Relaxed structures from a DFT study of C on Si's site near the interface of SiO2 on 4H-SiC(11-20)

They can include metastable forms and reference structures, such as a clean host or a free molecule. Learned potentials proposed many of the starting structures, and made any amorphous part.

A periodic cell (C81H4O57Si105), relaxed in r2SCAN:
247
Lattice="10.6618 0 0 0 10.0772 0 0.455 0.5969 26.1351" pbc="T T T"
C 8.095 2.118 0.521
Si 2.796 0.161 0.62
C 2.812 2.084 0.588
C 6.41 9.523 0.613
Si 8.11 0.216 0.711
Si 4.564 5.192 0.718
C 4.542 7.082 0.653
C 10.04 7.227 0.737
Si 6.335 7.627 0.661
Si 1.008 2.638 0.764
Si 6.321 2.728 0.768
C 0.924 4.535 0.779
C 6.329 4.6 0.815
Si 9.912 5.357 0.783
C 1.078 9.518 0.756
Si 1.167 7.673 0.884
Si 9.011 2.734 2.136
Si 0.116 0.176 2.224
Si 5.438 0.154 2.162
Si 3.687 2.673 2.187
C 3.676 4.557 2.24
C 7.26 7.112 2.221
Si 3.709 7.717 2.247
Si 9.037 7.775 2.232
C 3.665 9.621 2.195
C 9.004 9.663 2.228
C 5.452 2.043 2.258
C 0.109 2.06 2.26
C 9.018 4.625 2.267
Si 1.902 5.167 2.289
Si 7.239 5.228 2.309
C 1.972 7.037 2.37
Si 2.791 0.171 3.75
C 2.785 2.064 3.744
C 8.124 2.092 3.721
C 6.346 9.62 3.727
Si 8.118 0.199 3.759
Si 1.002 2.684 3.795
Si 6.341 2.686 3.786
C 1.007 4.566 3.82
C 6.339 4.576 3.816
Si 4.567 5.203 3.785
Si 9.9 5.217 3.807
C 4.601 7.104 3.775
C 9.905 7.119 3.783
Si 1.026 7.723 3.823
Si 6.369 7.736 3.765
C 1.017 9.613 3.766
Si 0.123 0.171 5.312
Si 5.454 0.171 5.289
C 0.119 2.063 5.329
C 5.454 2.064 5.321
Si 3.675 2.687 5.299
Si 9.007 2.697 5.295
C 3.678 4.577 5.323
C 9.009 4.584 5.333
Si 1.903 5.206 5.343
Si 7.232 5.212 5.342
C 1.911 7.102 5.35
C 7.242 7.108 5.312
Si 3.689 7.727 5.311
Si 9.013 7.738 5.317
C 3.678 9.617 5.296
C 9.003 9.629 5.302
Si 2.788 0.171 6.844
Si 8.117 0.176 6.844
C 2.786 2.066 6.844
C 8.116 2.07 6.842
C 4.573 7.104 6.847
Si 6.348 7.731 6.846
C 6.34 9.62 6.838
Si 1.008 2.689 6.869
Si 6.338 2.69 6.864
C 1.013 4.578 6.878
C 6.343 4.579 6.877
Si 4.568 5.209 6.863
Si 9.899 5.213 6.865
C 9.902 7.109 6.855
Si 1.018 7.73 6.873
C 1.01 9.619 6.855
C 5.449 2.067 8.408
C 10.779 2.068 8.415
Si 3.671 2.688 8.39
Si 9.002 2.692 8.391
C 3.681 4.577 8.403
C 9.011 4.581 8.397
Si 1.906 5.209 8.413
Si 7.234 5.211 8.412
C 1.907 7.105 8.405
C 7.237 7.107 8.382
Si 3.683 7.728 8.383
Si 9.013 7.732 8.39
C 3.673 9.617 8.387
C 9.002 9.621 8.386
Si 5.449 10.25 8.387
Si 10.78 10.251 8.398
C 2.78 2.062 9.925
C 8.108 2.066 9.93
Si 4.571 5.206 9.945
Si 9.909 5.209 9.927
C 4.576 7.101 9.909
C 9.911 7.105 9.922
Si 1.02 7.731 9.939
Si 6.351 7.732 9.915
C 1.002 9.623 9.941
C 6.331 9.624 9.93
Si 2.78 10.246 9.932
Si 8.11 10.249 9.924
Si 1.004 2.691 9.964
Si 6.332 2.689 9.958
C 1.024 4.578 9.955
C 6.346 4.577 9.962
C 9.023 4.575 11.45
C 7.27 7.105 11.428
Si 3.686 7.716 11.438
C 5.439 2.084 11.519
C 10.762 2.079 11.525
Si 3.655 2.68 11.469
Si 8.99 2.687 11.469
C 3.697 4.562 11.494
Si 1.914 5.21 11.501
Si 7.258 5.216 11.486
C 1.913 7.105 11.471
Si 9.038 7.738 11.458
C 3.663 9.609 11.475
C 8.995 9.622 11.46
Si 5.433 10.252 11.481
Si 10.771 10.258 11.486
C 4.623 7.037 12.905
Si 6.368 7.693 12.946
C 2.719 2.035 12.956
C 8.065 2.033 12.993
Si 4.604 5.172 13.041
Si 9.891 5.233 12.977
C 9.94 7.11 12.997
Si 1.054 7.742 13.023
C 0.977 9.621 13.031
C 6.296 9.595 13.003
Si 2.751 10.23 13.021
Si 8.063 10.214 12.993
Si 0.99 2.721 13.089
Si 6.337 2.712 13.084
C 1.038 4.616 13.066
C 6.452 4.648 13.13
Si 8.886 2.771 14.449
C 8.811 4.686 14.443
C 7.259 5.309 14.389
C 7.251 6.944 14.439
Si 3.838 7.659 14.415
Si 3.57 2.587 14.482
C 2.049 7.196 14.547
Si 8.975 7.65 14.51
C 3.715 9.503 14.512
C 8.938 9.513 14.476
Si 10.644 10.211 14.524
C 5.368 2.019 14.604
C 10.643 2.058 14.601
C 3.718 4.496 14.613
Si 1.939 5.317 14.618
Si 5.46 10.173 14.607
H 8.447 9.894 15.379
O 6.577 4.985 15.601
H 2.87 2.08 15.677
O 4.743 7.179 15.732
O 0.82 5.035 15.771
O 6.234 9.322 15.796
O 3.054 9.452 15.84
O 5.484 2.701 15.905
Si 5.1 4.322 15.912
Si 9.871 5.32 15.902
O 9.639 6.939 15.873
Si 6.306 7.666 15.948
O 0.544 9.477 15.872
O 8.381 2.336 15.965
O 10.934 2.407 16.02
Si 1.757 8.403 15.97
Si 9.608 2.795 16.952
O 9.506 4.416 17.209
O 1.635 7.583 17.345
O 4.624 4.719 17.393
O 6.954 7.365 17.416
O 9.597 2.059 18.353
Si 1.722 7.787 18.942
Si 7.182 8.043 18.89
O 8.608 8.83 18.948
Si 4.645 4.324 18.953
O 5.873 8.971 19.099
O 3.961 2.9 19.213
O 3.28 8.11 19.206
O 0.615 8.896 19.347
O 6.184 4.279 19.412
O 3.878 10.499 19.571
O 3.83 5.398 19.827
O 1.433 6.452 19.819
Si 4.438 9.033 19.829
Si 9.322 2.092 19.94
Si 9.82 9.18 19.99
O 7.233 7.034 20.146
Si 3.354 1.779 20.184
O 1.746 1.928 20.218
O 7.785 2.413 20.274
O 9.699 0.632 20.46
O 10.225 3.187 20.709
Si 6.913 3.682 20.725
Si 2.532 5.693 20.747
Si 1.052 2.947 21.271
O 1.856 4.349 21.318
O 7.788 4.855 21.385
O 9.708 8.377 21.38
O 4.611 8.65 21.391
Si 7.202 6.338 21.607
O 3.748 1.83 21.749
O 5.827 3.284 21.827
O 3.049 6.595 21.995
O 5.678 6.363 22.166
Si 4.427 7.372 22.37
Si 4.997 2.212 22.677
O 1.046 2.311 22.771
O 8.116 7.002 22.763
Si 8.99 8.355 22.82
O 5.888 0.916 22.982
O 7.992 9.583 23.125
Si 7.182 0.659 23.918
O 8.062 2.026 23.929
O 4.402 7.901 23.896
O 10.034 3.759 24.031
O 10.142 8.292 23.961
O 4.501 2.866 24.055
Si 0.859 3.135 24.15
O 2.215 4.038 24.34
O 7.586 4.561 24.436
Si 8.638 3.302 24.742
Si 3.624 3.668 25.127
Si 3.956 8.353 25.371
Si 10.299 8.984 25.405
O 6.467 10.464 25.378
O 4.316 5.093 25.53
Si 7.763 5.795 25.505
O 7.447 7.42 25.468
O 0.965 9.959 25.528
O 3.864 9.992 25.48
O 9.144 10.117 25.526
O 0.758 2.456 25.625
H 6.005 2.883 25.74
O 9.375 5.647 25.677
O 2.468 7.745 25.701
H 1.905 5.53 26.044

A periodic cell (C81H4O57Si105, charge +1, net moment 1 μB), relaxed in r2SCAN:
247
Lattice="10.6618 0 0 0 10.0772 0 0.455 0.5969 26.1351" pbc="T T T"
C 8.098 2.119 0.52
Si 2.798 0.164 0.621
C 2.813 2.086 0.589
C 6.411 9.524 0.612
Si 8.111 0.218 0.711
Si 4.566 5.194 0.716
C 4.545 7.083 0.656
C 10.043 7.228 0.741
Si 6.337 7.629 0.66
Si 1.01 2.639 0.765
Si 6.323 2.729 0.764
C 0.925 4.536 0.781
C 6.331 4.601 0.813
Si 9.915 5.358 0.782
C 1.081 9.52 0.762
Si 1.17 7.675 0.887
Si 9.012 2.734 2.134
Si 0.117 0.176 2.225
Si 5.439 0.154 2.159
Si 3.689 2.674 2.184
C 3.677 4.557 2.239
C 7.261 7.112 2.223
Si 3.711 7.717 2.248
Si 9.037 7.776 2.232
C 3.667 9.621 2.198
C 9.005 9.663 2.23
C 5.454 2.043 2.256
C 0.11 2.06 2.261
C 9.018 4.625 2.268
Si 1.903 5.167 2.288
Si 7.24 5.228 2.305
C 1.974 7.037 2.374
Si 2.792 0.17 3.748
C 2.785 2.062 3.744
C 8.124 2.091 3.723
C 6.347 9.619 3.728
Si 8.118 0.198 3.758
Si 1.003 2.683 3.793
Si 6.341 2.685 3.78
C 1.007 4.564 3.821
C 6.339 4.575 3.813
Si 4.568 5.202 3.78
Si 9.9 5.216 3.805
C 4.601 7.102 3.779
C 9.905 7.118 3.787
Si 1.026 7.722 3.823
Si 6.369 7.735 3.764
C 1.018 9.612 3.77
Si 0.123 0.17 5.31
Si 5.454 0.167 5.285
C 0.118 2.06 5.33
C 5.453 2.06 5.318
Si 3.674 2.684 5.293
Si 9.006 2.695 5.292
C 3.676 4.574 5.321
C 9.007 4.582 5.336
Si 1.901 5.204 5.339
Si 7.231 5.209 5.332
C 7.242 7.105 5.316
Si 3.689 7.725 5.309
Si 9.013 7.736 5.317
C 3.678 9.614 5.299
C 9.003 9.627 5.306
C 1.911 7.1 5.354
Si 2.788 0.166 6.84
Si 8.117 0.173 6.843
C 2.783 2.061 6.843
C 8.114 2.067 6.845
Si 6.347 7.727 6.844
C 6.341 9.614 6.84
Si 1.005 2.686 6.865
Si 6.336 2.684 6.853
C 1.01 4.575 6.879
C 6.339 4.573 6.866
Si 4.565 5.204 6.853
Si 9.898 5.21 6.864
C 4.573 7.099 6.851
C 9.902 7.107 6.862
Si 1.018 7.728 6.871
C 1.009 9.616 6.86
C 5.445 2.057 8.399
C 10.774 2.065 8.416
Si 3.666 2.68 8.381
Si 8.998 2.689 8.39
C 3.673 4.57 8.396
C 9.006 4.577 8.405
Si 1.899 5.207 8.406
Si 7.232 5.205 8.387
C 1.907 7.103 8.411
C 7.239 7.098 8.39
Si 3.683 7.722 8.381
Si 9.013 7.73 8.39
C 3.673 9.61 8.391
C 9.002 9.619 8.393
Si 5.449 10.239 8.381
Si 10.78 10.249 8.396
C 2.767 2.052 9.921
C 8.105 2.066 9.942
Si 6.325 2.673 9.938
C 6.337 4.564 9.926
Si 4.56 5.197 9.927
Si 9.901 5.211 9.929
C 4.579 7.092 9.916
C 9.911 7.106 9.934
Si 1.022 7.732 9.938
Si 6.354 7.719 9.918
C 1 9.622 9.948
C 6.337 9.604 9.932
Si 2.779 10.237 9.927
Si 8.112 10.247 9.926
Si 0.995 2.689 9.957
C 1.007 4.577 9.953
Si 7.255 5.2 11.444
Si 3.695 7.707 11.44
C 5.412 2.023 11.479
C 10.757 2.087 11.533
Si 3.638 2.665 11.452
Si 8.987 2.69 11.479
C 3.647 4.551 11.461
C 9.022 4.58 11.483
Si 1.886 5.214 11.487
C 1.919 7.107 11.479
C 7.282 7.089 11.456
Si 9.045 7.749 11.461
C 3.662 9.593 11.483
C 8.997 9.63 11.473
Si 5.432 10.208 11.47
Si 10.776 10.266 11.487
C 6.247 4.47 12.818
C 4.645 7.019 12.925
C 2.712 2.044 12.962
C 8.056 2.049 13.017
Si 6.297 2.639 13.02
Si 4.551 5.152 12.99
Si 9.899 5.283 12.992
C 9.957 7.148 13.012
Si 6.392 7.661 12.971
Si 1.077 7.765 13.024
C 0.985 9.641 13.039
C 6.315 9.572 13.027
Si 2.758 10.236 13.021
Si 8.077 10.221 13.006
Si 0.981 2.739 13.088
C 1.033 4.637 13.085
Si 3.857 7.669 14.424
Si 3.563 2.594 14.481
Si 8.859 2.796 14.485
C 8.834 4.767 14.516
Si 9.066 7.72 14.544
C 3.729 9.511 14.513
C 8.963 9.559 14.503
Si 10.67 10.254 14.533
C 5.356 2.027 14.582
C 10.63 2.103 14.61
C 3.736 4.51 14.603
Si 1.974 5.343 14.614
C 7.335 6.987 14.578
C 2.067 7.218 14.555
Si 5.46 10.193 14.608
C 7.54 5.521 14.79
H 8.476 9.938 15.408
O 6.667 4.946 15.576
H 2.88 2.111 15.697
O 4.785 7.203 15.742
O 0.913 5.042 15.818
O 6.233 9.399 15.839
O 3.088 9.462 15.848
O 5.548 2.749 15.851
Si 5.1 4.341 15.9
O 9.758 6.99 15.89
O 0.58 9.521 15.876
O 8.384 2.392 16.01
O 10.939 2.454 16.022
Si 9.999 5.378 15.973
Si 6.305 7.767 16.023
Si 1.78 8.43 15.985
Si 9.633 2.83 16.983
O 9.552 4.463 17.233
O 4.689 4.748 17.384
O 6.978 7.401 17.448
O 1.651 7.605 17.351
O 9.623 2.095 18.375
Si 7.21 8.079 18.938
Si 4.673 4.336 18.956
Si 1.748 7.807 18.955
O 8.636 8.86 18.963
O 5.897 8.999 19.116
O 3.957 2.922 19.174
O 3.307 8.134 19.198
O 6.211 4.269 19.41
O 0.639 8.912 19.355
O 3.901 0.446 19.557
O 3.861 5.422 19.811
O 1.462 6.461 19.81
Si 4.455 9.06 19.842
Si 9.349 2.114 19.97
Si 9.851 9.2 20.012
Si 3.366 1.803 20.167
O 1.759 1.944 20.207
O 7.26 7.049 20.165
O 7.808 2.419 20.291
O 9.739 0.654 20.474
O 10.249 3.216 20.721
Si 6.932 3.688 20.74
Si 2.562 5.704 20.744
Si 1.08 2.961 21.276
O 1.898 4.354 21.306
O 7.806 4.867 21.386
O 9.725 8.388 21.389
O 4.622 8.671 21.399
Si 7.222 6.347 21.628
O 3.767 1.86 21.727
O 5.841 3.302 21.836
O 3.071 6.61 21.987
O 5.695 6.38 22.169
Si 4.443 7.388 22.377
Si 5.006 2.224 22.678
O 1.069 2.32 22.771
O 8.14 7.004 22.777
Si 9.005 8.364 22.831
O 5.893 0.923 22.976
O 7.996 9.586 23.123
Si 7.185 0.662 23.918
O 8.065 2.028 23.927
O 4.411 7.91 23.901
O 10.038 3.756 24.025
O 10.157 8.3 23.966
O 4.497 2.868 24.053
Si 0.864 3.139 24.152
O 2.216 4.047 24.345
O 7.59 4.562 24.434
Si 8.642 3.303 24.741
Si 3.625 3.673 25.128
Si 3.959 8.358 25.377
Si 10.305 8.989 25.412
O 6.469 10.465 25.376
O 4.319 5.096 25.529
Si 7.767 5.796 25.503
O 7.45 7.421 25.469
O 0.969 9.964 25.536
O 3.867 9.996 25.483
O 9.146 10.119 25.527
O 0.76 2.458 25.626
H 6.006 2.883 25.738
O 9.378 5.645 25.677
O 2.471 7.747 25.703
H 1.907 5.532 26.046

A periodic cell (C81H4O57Si105, charge +2), relaxed in r2SCAN:
247
Lattice="10.6618 0 0 0 10.0772 0 0.455 0.5969 26.1351" pbc="T T T"
C 8.094 2.131 0.522
Si 2.801 0.183 0.612
C 2.812 2.1 0.587
C 6.407 9.535 0.606
Si 8.115 0.234 0.71
Si 4.561 5.206 0.709
C 4.54 7.096 0.654
C 10.039 7.237 0.742
Si 6.334 7.635 0.657
Si 1.007 2.65 0.755
Si 6.32 2.741 0.76
C 0.921 4.548 0.78
C 6.326 4.613 0.811
Si 9.908 5.366 0.777
C 1.075 9.534 0.752
Si 1.164 7.676 0.887
Si 9.008 2.743 2.131
Si 0.114 0.187 2.233
Si 5.441 0.17 2.159
Si 3.685 2.687 2.18
C 3.674 4.571 2.241
C 7.26 7.123 2.224
Si 3.713 7.729 2.244
Si 9.035 7.785 2.235
C 3.664 9.633 2.194
C 9.004 9.674 2.233
C 0.109 2.07 2.26
C 5.452 2.057 2.259
C 9.016 4.635 2.269
Si 1.898 5.178 2.284
Si 7.235 5.238 2.301
C 1.975 7.051 2.375
C 2.787 2.075 3.747
C 8.124 2.102 3.725
C 6.347 9.63 3.727
Si 2.798 0.184 3.752
Si 8.118 0.211 3.764
Si 1.005 2.695 3.792
Si 6.341 2.698 3.782
C 1.008 4.576 3.823
C 6.339 4.586 3.819
Si 4.566 5.216 3.78
Si 9.899 5.227 3.803
C 4.601 7.114 3.777
C 9.907 7.128 3.786
Si 1.029 7.733 3.829
Si 6.37 7.746 3.766
C 1.021 9.623 3.768
Si 0.127 0.183 5.317
Si 5.458 0.181 5.293
C 0.121 2.072 5.333
C 5.456 2.073 5.325
Si 3.678 2.698 5.296
Si 9.009 2.708 5.293
C 3.681 4.587 5.327
C 9.01 4.592 5.338
Si 1.906 5.218 5.341
Si 7.233 5.223 5.338
C 7.246 7.118 5.314
Si 3.694 7.737 5.313
Si 9.017 7.746 5.321
C 3.683 9.626 5.301
C 9.008 9.637 5.305
C 1.916 7.112 5.355
Si 2.795 0.18 6.848
Si 8.123 0.185 6.85
C 2.791 2.074 6.848
C 8.121 2.077 6.847
Si 6.355 7.739 6.849
C 6.347 9.627 6.841
Si 1.014 2.7 6.867
Si 6.345 2.701 6.861
C 1.018 4.586 6.883
C 6.348 4.587 6.882
Si 4.573 5.22 6.861
Si 9.905 5.224 6.863
C 4.58 7.113 6.851
C 9.909 7.118 6.859
Si 1.025 7.739 6.877
C 1.017 9.627 6.859
C 5.454 2.073 8.411
C 10.785 2.076 8.419
Si 3.677 2.699 8.387
Si 9.011 2.703 8.388
C 3.688 4.585 8.408
C 9.018 4.588 8.403
Si 1.914 5.221 8.412
Si 7.243 5.223 8.408
C 1.917 7.114 8.41
C 7.246 7.115 8.387
Si 3.692 7.736 8.387
Si 9.022 7.74 8.394
C 3.682 9.625 8.392
C 9.012 9.628 8.39
Si 5.456 10.257 8.39
Si 10.788 10.26 8.403
C 2.786 2.069 9.928
C 8.116 2.072 9.936
Si 6.344 2.702 9.947
Si 4.581 5.218 9.943
Si 9.92 5.221 9.928
C 4.587 7.109 9.916
C 9.922 7.113 9.927
Si 1.031 7.739 9.943
Si 6.363 7.738 9.919
C 1.013 9.631 9.946
C 6.343 9.63 9.935
Si 2.79 10.253 9.936
Si 8.121 10.256 9.93
Si 1.011 2.703 9.96
C 1.034 4.587 9.961
C 6.355 4.584 9.967
C 7.284 7.111 11.434
Si 3.698 7.724 11.443
C 5.445 2.088 11.521
C 10.771 2.086 11.533
Si 3.662 2.693 11.459
Si 8.999 2.7 11.467
C 3.709 4.571 11.5
C 9.034 4.582 11.457
Si 1.924 5.222 11.502
Si 7.273 5.226 11.482
C 1.926 7.115 11.477
Si 9.053 7.744 11.464
C 3.677 9.617 11.482
C 9.008 9.63 11.465
Si 5.446 10.253 11.485
Si 10.783 10.266 11.492
C 4.637 7.049 12.915
C 2.735 2.042 12.961
C 8.069 2.034 13.011
Si 6.349 2.727 13.049
Si 4.62 5.183 13.042
Si 9.904 5.244 12.986
C 9.955 7.121 13.006
Si 6.389 7.691 12.956
Si 1.07 7.751 13.029
C 0.993 9.631 13.036
C 6.314 9.597 13.008
Si 2.767 10.237 13.024
Si 8.083 10.215 13.004
Si 0.996 2.738 13.089
C 1.054 4.627 13.073
C 6.463 4.648 13.137
C 7.286 5.31 14.398
Si 3.866 7.656 14.437
Si 3.56 2.615 14.479
Si 8.897 2.785 14.464
C 8.826 4.695 14.451
C 7.268 6.943 14.451
Si 8.995 7.656 14.525
C 3.726 9.526 14.536
C 8.954 9.521 14.487
Si 10.665 10.22 14.533
C 5.384 2.008 14.65
C 10.661 2.067 14.609
C 3.737 4.505 14.619
Si 1.952 5.333 14.627
C 2.072 7.218 14.556
Si 5.511 10.154 14.623
H 8.473 9.905 15.395
O 6.599 4.979 15.609
H 2.9 2.089 15.692
O 4.765 7.176 15.748
O 0.839 5.05 15.777
O 6.263 9.309 15.811
O 3.079 9.474 15.839
O 5.558 2.706 15.864
Si 5.111 4.351 15.922
Si 9.889 5.329 15.921
O 9.662 6.948 15.881
O 0.57 9.498 15.881
O 8.404 2.338 15.973
O 0.289 2.418 16.012
Si 6.335 7.653 15.979
Si 1.772 8.419 15.995
Si 9.628 2.796 16.972
O 9.525 4.417 17.216
O 4.629 4.692 17.398
O 6.981 7.343 17.432
O 1.659 7.591 17.354
O 9.625 2.049 18.358
Si 7.197 8.036 18.913
Si 4.652 4.316 18.976
Si 1.734 7.789 18.962
O 8.621 8.823 18.952
O 5.881 8.959 19.085
O 3.965 2.893 19.212
O 3.292 8.111 19.211
O 0.623 8.896 19.347
O 6.196 4.279 19.411
O 3.899 10.497 19.577
O 3.837 5.4 19.828
O 1.442 6.448 19.823
Si 4.455 9.03 19.836
Si 9.335 2.088 19.95
Si 9.83 9.176 19.998
Si 3.358 1.772 20.189
O 1.751 1.921 20.217
O 7.24 7.033 20.17
O 7.796 2.412 20.262
O 9.706 0.627 20.47
O 10.234 3.187 20.711
Si 6.926 3.679 20.726
Si 2.539 5.69 20.756
Si 1.063 2.943 21.27
O 1.871 4.341 21.322
O 7.798 4.848 21.395
O 9.714 8.369 21.384
O 4.638 8.64 21.393
Si 7.212 6.329 21.628
O 3.744 1.834 21.755
O 5.835 3.276 21.821
O 3.059 6.594 22
O 5.689 6.352 22.19
Si 4.439 7.366 22.373
Si 4.998 2.214 22.675
O 1.049 2.31 22.774
O 8.127 6.993 22.784
Si 8.996 8.351 22.822
O 5.883 0.914 22.987
O 7.998 9.578 23.137
Si 7.182 0.66 23.909
O 8.062 2.026 23.933
O 4.405 7.907 23.898
O 10.034 3.769 24.031
O 10.151 8.296 23.966
O 4.507 2.875 24.055
Si 0.858 3.142 24.143
O 2.21 4.049 24.345
O 7.58 4.565 24.437
Si 8.637 3.31 24.728
Si 3.624 3.682 25.114
Si 3.955 8.366 25.364
Si 10.295 8.986 25.405
O 6.472 10.473 25.382
O 4.311 5.106 25.529
Si 7.761 5.807 25.492
O 7.448 7.433 25.47
O 0.964 9.976 25.548
O 3.861 10.005 25.48
O 9.155 10.131 25.534
O 0.755 2.464 25.624
H 6.003 2.885 25.738
O 9.371 5.659 25.676
O 2.464 7.762 25.704
H 1.9 5.541 26.042

A periodic cell (C81H4O57Si105, charge +2), relaxed in r2SCAN:
247
Lattice="10.6618 0 0 0 10.0772 0 0.455 0.5969 26.1351" pbc="T T T"
C 8.097 2.123 0.516
Si 2.802 0.175 0.609
C 2.817 2.093 0.582
C 6.412 9.527 0.603
Si 8.114 0.225 0.704
Si 4.564 5.199 0.707
C 4.544 7.088 0.652
C 10.042 7.23 0.736
Si 6.337 7.63 0.653
C 1.077 9.527 0.745
Si 1.012 2.644 0.755
Si 6.322 2.734 0.758
C 0.926 4.54 0.773
C 6.33 4.605 0.808
Si 9.912 5.359 0.773
Si 1.166 7.67 0.881
Si 9.011 2.737 2.126
Si 0.116 0.18 2.226
Si 5.443 0.162 2.153
Si 3.69 2.681 2.177
C 3.679 4.564 2.236
C 7.262 7.116 2.219
Si 3.714 7.723 2.239
Si 9.037 7.779 2.228
C 3.667 9.627 2.189
C 9.006 9.667 2.225
C 5.455 2.049 2.256
C 0.114 2.064 2.257
C 9.02 4.628 2.263
Si 1.903 5.171 2.279
Si 7.239 5.231 2.299
C 1.977 7.044 2.369
Si 2.797 0.178 3.743
C 2.79 2.069 3.741
C 8.128 2.096 3.72
C 6.349 9.625 3.722
Si 8.12 0.205 3.755
Si 1.007 2.689 3.788
Si 6.344 2.692 3.778
C 1.011 4.571 3.816
C 6.343 4.581 3.814
Si 4.569 5.209 3.775
Si 9.902 5.221 3.798
C 4.603 7.108 3.772
C 9.908 7.123 3.78
Si 1.029 7.727 3.82
Si 6.371 7.74 3.758
C 1.022 9.618 3.762
Si 0.127 0.177 5.307
Si 5.458 0.177 5.282
C 0.124 2.067 5.329
C 5.459 2.069 5.322
Si 3.68 2.693 5.29
Si 9.012 2.702 5.287
C 3.683 4.582 5.32
C 9.012 4.588 5.331
Si 1.908 5.211 5.334
Si 7.236 5.217 5.333
C 1.915 7.106 5.348
C 7.245 7.113 5.309
Si 3.693 7.732 5.302
Si 9.016 7.742 5.31
C 3.683 9.621 5.293
C 9.007 9.632 5.3
Si 2.793 0.176 6.835
Si 8.121 0.181 6.838
C 2.793 2.07 6.842
C 8.123 2.073 6.843
C 4.577 7.109 6.844
Si 6.351 7.737 6.836
C 6.345 9.625 6.837
Si 1.015 2.694 6.862
Si 6.346 2.696 6.858
C 1.018 4.582 6.876
C 6.349 4.584 6.879
Si 4.574 5.215 6.851
Si 9.905 5.218 6.854
C 9.907 7.113 6.853
Si 1.021 7.735 6.864
C 1.015 9.623 6.853
C 5.457 2.076 8.414
C 10.786 2.071 8.416
Si 3.679 2.693 8.38
Si 9.011 2.696 8.384
C 3.688 4.582 8.4
C 9.016 4.584 8.394
Si 1.912 5.214 8.4
Si 7.243 5.219 8.403
C 1.912 7.109 8.403
C 7.241 7.114 8.381
Si 3.686 7.734 8.369
Si 9.016 7.737 8.379
C 3.678 9.622 8.384
C 9.007 9.625 8.386
Si 5.453 10.259 8.378
Si 10.785 10.254 8.39
C 2.789 2.063 9.922
C 8.117 2.068 9.936
Si 4.584 5.216 9.923
Si 9.912 5.212 9.911
C 4.58 7.107 9.905
C 9.913 7.106 9.92
Si 1.021 7.735 9.926
Si 6.352 7.746 9.897
C 1.005 9.625 9.941
C 6.333 9.635 9.932
Si 2.783 10.248 9.919
Si 8.116 10.252 9.918
Si 1.012 2.69 9.957
Si 6.346 2.699 9.956
C 1.028 4.578 9.954
C 6.36 4.588 9.976
C 7.271 7.129 11.429
Si 3.682 7.726 11.419
Si 9.045 7.741 11.447
C 5.457 2.103 11.536
C 10.769 2.078 11.534
Si 3.664 2.674 11.453
Si 8.998 2.685 11.469
C 3.708 4.557 11.474
C 9.027 4.573 11.451
Si 1.929 5.215 11.473
Si 7.272 5.253 11.483
C 1.914 7.103 11.467
C 3.666 9.614 11.47
C 8.998 9.623 11.466
Si 5.434 10.266 11.472
Si 10.774 10.254 11.481
C 2.738 2.02 12.942
Si 9.97 5.211 12.925
C 4.611 7.043 12.9
Si 6.341 7.738 12.906
C 8.073 2.031 13.012
Si 4.544 5.185 13.014
C 9.94 7.078 12.995
Si 1.062 7.727 13.024
C 0.979 9.603 13.027
C 6.283 9.615 13.011
Si 2.752 10.218 13.012
Si 8.061 10.195 12.996
Si 1.015 2.698 13.086
Si 6.335 2.714 13.117
C 1.115 4.596 13.068
C 6.446 4.703 13.157
C 9.328 4.452 14.441
C 6.799 5.512 14.372
C 7.158 6.956 14.447
Si 3.833 7.679 14.417
Si 3.562 2.573 14.467
Si 8.949 2.672 14.467
C 2.057 7.191 14.549
Si 8.972 7.567 14.509
C 8.919 9.445 14.479
C 3.704 9.519 14.517
Si 10.643 10.126 14.531
C 5.367 2.036 14.626
C 10.734 1.977 14.631
C 3.724 4.484 14.595
Si 1.993 5.319 14.633
Si 5.444 10.194 14.618
H 8.447 9.822 15.394
O 6.428 5.062 15.55
H 2.874 2.093 15.681
O 4.727 7.216 15.747
O 9.628 6.816 15.843
O 6.222 9.377 15.822
O 3.026 9.469 15.831
O 5.507 2.712 15.926
O 1.013 5.018 15.896
O 0.511 9.398 15.884
O 0.333 2.329 16.016
O 8.438 2.28 15.979
Si 4.986 4.28 15.966
Si 10.059 5.238 15.953
Si 6.267 7.74 16.013
Si 1.766 8.377 15.999
Si 9.671 2.717 16.98
O 9.598 4.341 17.223
O 4.55 4.717 17.423
O 6.957 7.388 17.428
O 1.644 7.556 17.363
O 9.661 1.979 18.367
Si 7.182 8.056 18.928
Si 4.613 4.315 19.001
Si 1.724 7.781 18.97
O 8.613 8.827 18.958
O 5.867 8.978 19.1
O 3.954 2.88 19.223
O 3.287 8.094 19.204
O 0.615 8.898 19.344
O 6.169 4.29 19.391
O 3.854 10.483 19.584
O 1.421 6.454 19.846
Si 4.433 9.026 19.844
O 3.806 5.387 19.867
Si 9.327 2.066 19.954
Si 9.824 9.167 20.011
Si 3.336 1.764 20.203
O 1.732 1.93 20.223
O 7.783 2.419 20.199
O 7.221 7.033 20.163
O 9.681 0.612 20.504
O 10.211 3.175 20.715
Si 6.913 3.674 20.696
Si 2.507 5.69 20.789
Si 1.038 2.939 21.286
O 1.827 4.347 21.347
O 7.781 4.842 21.372
O 9.713 8.342 21.384
O 4.616 8.632 21.397
Si 7.195 6.321 21.622
O 3.73 1.823 21.765
O 5.827 3.251 21.786
O 3.036 6.596 22.026
O 5.669 6.339 22.175
Si 4.426 7.359 22.382
Si 4.998 2.204 22.67
O 1.035 2.291 22.779
O 8.11 6.985 22.776
Si 8.989 8.337 22.823
O 5.884 0.905 22.979
O 7.997 9.572 23.124
Si 7.183 0.652 23.906
O 8.06 2.022 23.922
O 4.417 7.9 23.902
O 4.521 2.883 24.044
O 10.035 3.76 24.029
O 10.144 8.283 23.964
Si 0.856 3.13 24.149
O 2.215 4.03 24.337
O 7.583 4.56 24.431
Si 8.636 3.301 24.727
Si 3.63 3.675 25.112
Si 3.96 8.36 25.367
Si 10.295 8.978 25.402
O 6.473 10.461 25.373
O 4.313 5.102 25.524
Si 7.764 5.799 25.491
O 7.45 7.425 25.465
O 0.966 9.966 25.539
O 3.865 9.999 25.475
O 9.155 10.124 25.525
O 0.755 2.455 25.628
H 6.005 2.878 25.736
O 9.374 5.653 25.671
O 2.469 7.755 25.699
H 1.904 5.533 26.034
